Simulation summary

| Compound | Symmetry | Case | Theory | Remark | Result |
|---|---|---|---|---|---|
| ScRu2CoGa4(11-20) | R-3m, #166 | film thickness 4.2 Å | hybrid DFT (HSE06) | - | calculated band gap Eg 0.00 eV |
| Mg2Cd4Se3Te3 | Cm, #8 | neutral Se-site vacancy (site 2 of 3), 36-atom host supercell | hybrid DFT (HSE06) | - | calculated largest gap near EF 1.913 eV; calculated occupied-unoccupied gap 1.913 eV |
| VSe2 | P63/mmc | sheet, 4 layers | r2SCAN+D3(BJ) | - | average distance from each atom to its closest neighbor 2.489 Å; thickness t measured between outermost atomic centres 21.80 Å; average interlayer distance d 6.224 Å |
| GaBP2 | P-4m2, #115 | neutral H interstitial, 32-atom host supercell | DFT (r2SCAN) | - | calculated largest gap near EF 0.398 eV; calculated occupied-unoccupied gap 0.398 eV |
| AuNiSb | F-43m | (110) surface, 10.6 Å film | r2SCAN+rVV10 | - | work function φ 4.93 eV |
| UMoC2 | Pnma | (001) surface, 11.0 Å film | PBEsol+D3(BJ)-ATM+SOC | doubtful: it includes the strain energy of another functional's geometry | γ_surf 3.89 J/m^2 |
| RuPtNi2Si8 | P-1, #2 | Li dopant on a Ni site, site fraction 1/6 | hybrid DFT (HSE06) | doubtful: it includes the strain energy of another functional's geometry | substitution energy E_sub 2.56 eV |
| TiCoAl | I4mm | (100) surface, 7.0 Å film | HISS | - | calculated band gap Eg 0.00 eV |
| Ca2Rh2Sb | C2/c, #15 | - | PET-OMat-S (machine-learned potential) | - | volume 22.5 Å³/atom |
| Ga5BAs6 | P1 | Sb substituting for As (site 5 of 6), 1 in 24 | r2SCAN+SOC | doubtful: it includes the strain energy of another functional's geometry | substitution energy E_sub 0.05 eV |
| SrYAuSe3 | P21/m | - | hybrid DFT (HSE06) | - | volume 26.1 Å³/atom |
| Co2PtNi2Al3 | Cmmm, #65 | neutral Ni-site vacancy, 32-atom host supercell | mBEEF | - | DOS near EF (about ±0.4 eV) 0.751 states/eV per atom |